crystal & symmetry & system & method & remark & substitution energy [eV] \\
\hline
ZrNb3C3 & R3m & Hf substituting for Zr, 1 in 4 & vdW-DF-C09 & doubtful: it includes the strain energy of another functional's geometry & -0.05 \\
Cu2GeS3 & Imm2 & As substituting for S (next to 3 Cu and 1 Ge), 1 in 15 & PBEsol & - & 1.32 \\
Y$_{2}$CSe & No. 194 & Sb$_{Se}$, 1-in-8 replacement & PBEsol & - & 2.95 \\
Sc$_{3}$Se$_{2}$ & No. 62 & In$_{Sc}$ (site 2 of 3), 1-in-24 replacement & MACE-MPA-0 (machine-learned potential) & - & 1.13 \\